amorphous SiO2 with 4.1 OH per nm², MoOCl4 adsorbed on a full inhibitor layer of bis(dimethylamino)dimethylsilane (bound by SiMe2(NMe2)2 + H* → SiC4H12N* + C2H7N; 2.1 per nm²), 1.45 nm² cell | transition-state theory on optB88-vdW//r2SCAN+rVV10 (remark: not checked against measurements; one patch of a glass that a learned potential made; the adsorbed precursor is ionized, so this holds only at about one per cell; the slab has a lower form; with estimated vibrations) | Arrhenius Ea for molecular desorption at 400 °C 0.91 eV | log10 of the molecular desorption rate constant in s⁻¹ at 250 °C 7.7 | log10 of the molecular desorption rate constant in s⁻¹ at 400 °C 9.7 | log10 of the molecular desorption rate constant in s⁻¹ at 550 °C 11.0
clean TiN(100) surface, WCl5 adsorbed on a full inhibitor layer of acetic acid (bound by AcOH → C2H3O2* + ½ H2; 5.6 per nm²), simulation cell cross-section 1.78 nm² | transition-state theory on optB88-vdW//r2SCAN+rVV10 (remark: not checked against measurements; each molecule is taken to wait as the bound ion; the adsorbed precursor is ionized, so this holds only at about one per cell; with estimated vibrations) | Arrhenius Ea for molecular desorption at 400 °C 1.20 eV | log10 of the molecular desorption rate constant in s⁻¹ at 250 °C 5.4 | log10 of the molecular desorption rate constant in s⁻¹ at 400 °C 8.0 | log10 of the molecular desorption rate constant in s⁻¹ at 550 °C 9.6
bare W(110), bis(cyclopentadienyl)dimethylhafnium adsorbed on a full inhibitor layer of pyridine (bound by pyridine → C5H4N* + ½ H2; 4.7 per nm²), less one molecule per cell,, 1.48 nm² cell | transition-state theory on r2SCAN+rVV10 (remark: not checked against measurements; with estimated vibrations) | Arrhenius Ea for molecular desorption at 250 °C 1.14 eV | log10(A_des / s⁻¹) for molecular desorption at 250 °C 17.8 | log10 of the molecular desorption rate constant in s⁻¹ at 150 °C 4.2 | log10 of the molecular desorption rate constant in s⁻¹ at 250 °C 6.8 | log10 of the molecular desorption rate constant in s⁻¹ at 350 °C 8.6
a-HfO₂ (6.7 OH/nm²), HfCl4 adsorbed on a full inhibitor layer of butylamine (bound by BuNH2 + OH* → C4H10N* + H2O; 4.2 per nm²), simulation cell cross-section 1.19 nm² | transition-state theory on ωB97M-V//r2SCAN+rVV10 (remark: not checked against measurements; it binds more strongly between the inhibitors; one patch of a glass that a learned potential made; rates may be too high at low temperature; with estimated vibrations) | Arrhenius Ea for molecular desorption at 250 °C 0.88 eV | log10 of the molecular desorption rate constant in s⁻¹ at 150 °C 8.1 | log10 of the molecular desorption rate constant in s⁻¹ at 250 °C 10.1 | log10 of the molecular desorption rate constant in s⁻¹ at 350 °C 11.5
pristine Ru(0001), FC6H4NH2 adsorbed, simulation cell cross-section 1.01 nm² | transition-state theory on rev-vdW-DF2//r2SCAN+rVV10 (remark: this method missed its lab check on desorption) | Arrhenius Ea for molecular desorption at 250 °C 2.88 eV | log10 of the molecular desorption rate constant in s⁻¹ at 150 °C -15.3 | log10 of the molecular desorption rate constant in s⁻¹ at 250 °C -8.7 | log10 of the molecular desorption rate constant in s⁻¹ at 350 °C -4.3 | log10 of the molecular desorption rate constant in s⁻¹ at 450 °C -1.1
amorphous Si₃N₄ surface with 4.3 NH₂ nm⁻² and 4.3 NH nm⁻², tricarbonyl(trimethylenemethane)ruthenium adsorbed on a full inhibitor layer of butylamine (bound by BuNH2 → C4H11N*; 1.7 per nm²), less one molecule per cell,, simulation cell cross-section 1.16 nm² | transition-state theory on rev-vdW-DF2//r2SCAN+rVV10 (remark: not checked against measurements; one patch of a glass that a learned potential made; the slab has a lower form; with estimated vibrations) | Arrhenius Ea for molecular desorption at 250 °C 0.52 eV | log10 of the molecular desorption rate constant in s⁻¹ at 150 °C 11.4 | log10 of the molecular desorption rate constant in s⁻¹ at 250 °C 12.6
pristine Cu(111), MoCl5 adsorbed on a full inhibitor layer of butanethiol (bound by BuSH → C4H9S* + ½ H2; 6.1 per nm²), simulation cell cross-section 1.48 nm² | transition-state theory on rev-vdW-DF2//r2SCAN+rVV10 (remark: not checked against measurements; the adsorbed precursor is ionized, so this holds only at about one per cell; with estimated vibrations) | Arrhenius Ea for molecular desorption at 400 °C 0.91 eV | log10 of the molecular desorption rate constant in s⁻¹ at 250 °C 8.0 | log10 of the molecular desorption rate constant in s⁻¹ at 400 °C 10.0 | log10 of the molecular desorption rate constant in s⁻¹ at 550 °C 11.2
amorphous TiO2 with 4.1 OH per nm², MoO2Cl2 adsorbed on a full inhibitor layer of ethanol (bound by EtOH + OH* → C2H5O* + H2O; 4.1 per nm²), 1.46 nm² cell | transition-state theory on r2SCAN+rVV10 (remark: not checked against measurements; one patch of a glass that a learned potential made; with estimated vibrations) | Arrhenius Ea for molecular desorption at 400 °C 1.08 eV | log10(A_des / s⁻¹) for molecular desorption at 400 °C 17.9 | log10 of the molecular desorption rate constant in s⁻¹ at 250 °C 7.4 | log10 of the molecular desorption rate constant in s⁻¹ at 400 °C 9.8 | log10 of the molecular desorption rate constant in s⁻¹ at 550 °C 11.2